DFT results

Crystal & Space group & Case & Theory & Remark & Substitution energy [eV] \\
\hline
Ca$_{4}$Ag$_{2}$ZnGa & R$\bar{3}$m, no. 166 & substitutional Au on the Ag site (AuAg), 1 in 8 & vdW-DF3-opt1 & doubtful: it includes the strain energy of another functional's geometry & -0.98 \\